DFT results

ordered PbSe0.5Te0.5(11-20) slab (space group R-3m), 4.4 Å thick layer by DFT (LDA) → surface energy 0.35 J/m^2
D023 HfAl3 by DFT-PBE → a 4.000 angstrom, length of lattice vector c 17.19 angstrom; vs experimental value: a = 3.98 Å (ZrAl3 type (DO23), slightly Al-rich)
FeCoPd(100) slab (space group I4mm), 7.2 Å thick layer by DFT-PBE → workfunction 4.23 eV
TiGeSb(100) slab (space group P4/nmm), 3.7 Å thick layer by DFT-PBE → workfunction 4.26 eV
ordered Mg0.75Zn0.25O(110) slab (space group P4/mmm), 10.7 Å thick layer by PBE+D3(BJ) → E_vac − E_CBM 2.23 eV
YSc2InN4(100) slab (space group I-4m2), 4.6 Å thick layer by RPBE (remark: doubtful: it includes the strain energy of another functional's geometry) → surface energy 0.72 J/m^2
NbW3Se2S2Te4 (space group Pm) by PBE+D3(BJ) → ΔE_mix vs. Pm NbW3Se4Te4 and Pm NbW3S4Te4 0.759 meV per atom
NaAg4Br5(100) slab (space group C2/m), 17.9 Å thick layer by DFT (LDA) → valence band maximum below the vacuum level 6.18 eV
ZnPbNP(11-20) slab (space group P3m1), 5.7 Å thick layer by DFT-PBEsol → workfunction 5.26 eV
Mg2Ge3O8(100) slab (space group C2/m), 4.9 Å thick layer by DFT-PBEsol → calculated E_g (direct) 3.219 eV
CoSb2Te4 (space group R-3m), sheet, 1 layer by optB88-vdW → workfunction 4.10 eV
HfSnSe4 (space group P2/m) by DFT (LDA) (remark: doubtful: it includes the strain energy of another functional's geometry) → ΔH_f -0.82 eV per atom
ThPd (space group Pnma) by DFT-PBEsol → bulk modulus B 112 GPa
CdI2-type MgI2, atomically thin sheet, layer count 4 by r²SCAN+D3(BJ) → calculated E_g (direct) 4.614 eV
Ba2CuO3(010) slab (space group Immm), 8.2 Å thick layer by DFT-PBE → E_vac − E_CBM 2.36 eV
ordered InSe0.5S0.5 (space group P-6m2), Si dopant on an In site (next to 1 In and 3 Se), 25% Si doping, +0.8% biaxial strain in the (0001) plane by DFT-PBEsol (remark: doubtful) → total spin magnetic moment of the cell 0.266 μB, maximum atom-resolved spin moment 0.066 μB